Computed values

Calculations on ScC2 [P6/mmm] (on the lattice of ScB2) with AM05 yield an average DOS within approximately ±0.2 eV of the Fermi level of 0.520 states/eV per atom and a Fermi velocity averaged over the Fermi surface of 5.764 10⁵ m/s.

Calculations on rhombohedral B2Al3P3Sb2 [R3m] with r2SCAN+rVV10+SOC (remark: doubtful: it includes the strain energy of another functional's geometry) yield a ΔH_f of -0.08 eV/atom.

Calculations on orthorhombic Pd3Cu2Ge [Cmmm] with r2SCAN meta-GGA yield a ΔH_f of -0.28 eV/atom.

Calculations on triclinic ordered Cd0.5Hg0.5InF5 [P-1] with DFT (PBEsol) yield a Debye temperature from elastic wave velocities of 210.7 K.

Calculations on rhombohedral ordered MgHf0.5Ti0.5O3 [R3] (under uniaxial strain of +0.75% in the [0001] direction) with r2SCAN-L yield a calculated lowest direct band-gap energy E_dir of 3.777 eV.

Calculations on TiTa5Pt2 [P-4m2] with MACE-MPA-0 (machine-learned potential) yield a ΔH_f of -0.49 eV/atom.

With HSE06 hybrid DFT, we obtain for rhombohedral Pb2Zn3Se3Te2 [R3m] (remark: without LO-TO splitting) a top zone-centre optical mode of 200 cm^-1.

With r2SCAN meta-GGA, we obtain for orthorhombic Al2STe2 [Imm2] (remark: doubtful) an average electron effective mass of 0.37 m0.

Calculations on orthorhombic ZrTa3Al2 [Fmm2] with DFT (PBEsol) yield a bulk modulus B of 164 GPa.

Calculations on BaSr2O3 [Immm] with DFT-LDA yield a static k value of 36.0.

Calculations on trigonal In3AlGa2Sb6 [P31m] with AM05 yield a volume of 31.9 Å³ per atom.

With DFT (PBEsol), we obtain for monoclinic Ca3S2BrCl [Cm] a modulus of rigidity (Hill average) of 19.11 GPa, a modulus of elasticity (Hill average) of 47.92 GPa, a Voigt-Reuss-Hill Poisson ratio ν_VRH of 0.253, a polycrystalline longitudinal elastic wave velocity v_l of 4.655 km s⁻¹ and a transverse sound velocity v_t of the polycrystalline aggregate of 2.675 km s⁻¹.